First-principles data

* BaCaCl6In2 (R3): HSE06 electron effective mass 0.84 electron masses